DFT results

When Sc at the Al position neighboring Ti at the Al position in wurtzite aluminum nitride (charge 0, spin 1/2, about Cs symmetry, nucleus: Al with 4 N at 1.87 to 1.90 Å, 3.16 Å from the atom with the most spin, mean of 2 alike) is calculated with DD-PBE0 on HSE06 geometries, the quadrupole coupling constant CQ(²⁷Al) is 1.78 MHz and the atomic spin population (Voronoi partitioning) is 0.004 electrons. We ran PBEsol on HSE06 geometries on Hf on Al's site next to a vacancy of Al in α-Al2O3 in R-3c (charge -1, spin 1/2, about C1 symmetry, nucleus: Al with 6 O at 1.88 to 1.94 Å, part of the defect, 3.66 Å from the atom with the most spin) and found that its quadrupole coupling constant CQ(²⁷Al) is 3.95 MHz and its atomic spin population (Voronoi partitioning) is 0.000 electrons.